Simulation summary

Compound & Space group & Functional & Volume [Å³/atom] \\
\hline
tetragonal KLaTi$_2$O$_6$ & I$\bar{4}$2m, tetragonal & PBEsol & 11.7 \\